First-principles data

* Ba-substituted polar orthorhombic ZrO2 with Ba on 3.12% of cation sites and 1.56% of the O sites vacant to compensate it, (001) epitaxial film, +1% biaxial strain, alloy modeled by one Zr31BaO63 SQS: DFT-r2SCAN (remark: not checked against measurements) mean static dielectric constant at fixed strain 27.6, static relative permittivity ε_r along the film normal at constant strain 29.8, ⟨ε_∞⟩ 4.99, static dielectric constant for E ∥ a (long axis), clamped cell 23.2, ε_22^S (static) 29.9, static relative permittivity ε_r along the polar c-axis at constant strain 29.8